First-principles data

Mo₂Si₂O₇ (C2/m, #12)
functional: r2SCAN+U
atomic volume: 12 Å³ per atom

ZnSiN2 (I-42d)
functional: a learned potential, Reuss's bound at 300 K, on a structure that the potential relaxed and DFT didn't
Reuss bulk modulus at room temperature from a machine-learning interatomic potential: 211.9 GPa